Computed values

compound, space group, system, theory, remark, overall reaction energy per atom removed [eV]
LaF3(0001), -, "reaction La* + 3 F* + CH3SH(g) → La vacancy + LaF2(SCH3)(g) + HF(g) at a top La atom (originally bonded to 9 F), 1.33 nm² cell", RPBE//r2SCAN+rVV10, r2SCAN+rVV10 missed its lab check on which materials etch, 4.06
β-ZrF4(100) slab, -, "reaction Zr* + 4 F* + NH3(g) → Zr vacancy + ZrF4(NH3)(g) at a top Zr atom (originally bonded to 6 F), surface unit cell of 1.54 nm²", r2SCAN+rVV10, not checked against measurements, 2.39
fluorinated (-111) facet of m-HfO2 carrying 18.3 F per square nanometre, -, "reaction Hf* + 4 F* + Al(CH3)3(g) → Hf vacancy + HfF3(CH3)(g) + AlF(CH3)2(g) at a top Hf atom (originally bonded to already come out onto the surface, 6.3 Å from its site, and has 6 F), rebuilt surface, 1.31 nm² simulation cell", RPBE//r2SCAN+rVV10, "r2SCAN+rVV10 missed its lab check on which materials etch; the surface has many rebuilt forms, and lower ones may exist; the surface is metastable, as it has a lower form", 1.18
Al2O3(s), R-3c, etch reaction 1/2 Al2O3(s) + 3 Hacnac(g) → Al(acnac)3(g) + 1.5 H2O(g) (acnac = 4-iminopent-2-en-2-olate), rev-vdW-DF2//r2SCAN+rVV10, only r2SCAN+rVV10 has a lab check's verdict, 0.47
fluorinated wurtzite ZnO (10-10) surface with an F coverage of 11.9 nm⁻², -, "reaction Zn* + 2 F* + SiI4(g) → Zn vacancy + ZnFI(g) + SiFI3(g) at a top Zn atom (originally bonded to 4 F and 1 O), surface unit cell of 1.34 nm²", rev-vdW-DF2//r2SCAN+rVV10, "r2SCAN+rVV10 missed its lab check on which materials etch; the surface is metastable, as it has a lower form", 0.84
"fluorinated (111) surface of cubic bixbyite In2O3, 3.4 F atoms/nm²", -, "reaction In* + 3 F* + HBr(g) → In vacancy + InF2Br(g) + HF(g) at a top In atom (originally bonded to 3 O and 3 F), surface unit cell of 1.78 nm²", r2SCAN+rVV10, this method missed its lab check on which materials etch, 5.76
α-AlF3(01-12) with a single AlF3 ad-unit, -, "reaction Al* + 3 F* + 3 HNMe2(g) → Al(NMe2)3(g) + 3 HF(g) at the added Al atom (originally bonded to 5 F), surface unit cell of 1.92 nm²", r2SCAN+rVV10, this method missed its lab check on which materials etch, 6.69
"fluorinated β-Ga2O3(010), with 11.6 F per nm²", -, "reaction Ga* + 3 F* + 3 HI(g) → Ga vacancy + GaI3(g) + 3 HF(g) at a top Ga atom (originally bonded to 3 F and 2 O), 1.37 nm² cell", ωB97M-V//r2SCAN+rVV10, "r2SCAN+rVV10 missed its lab check on which materials etch; the surface is metastable, as it has a lower form", 3.19